Calculated properties

r2SCAN run on Si (silicon), S_Si–Bi_Si, net magnetization 0 μB (q = +1), 1 μB (q = 0) (remark: it has rearranged away from the named sites; depends on the cell's size; such values missed their lab check) finished: luminescence band width at 0 K for capture of a hole by the defect with charge 0 = 0.08 eV
HISS run on 4H-silicon carbide, O_C–N_C, C(h)–C(h) pair, M = 1 μB (q = +2), M = 0 μB (q = +1), metastable at q = +1 (remark: the pair isn't bound at some charges; such values missed their lab check) finished: PL FWHM (0 K, electron capture, initial charge +2) = 0.32 eV, luminescence band width at 0 K for capture of a hole by the defect with charge +1 = 0.59 eV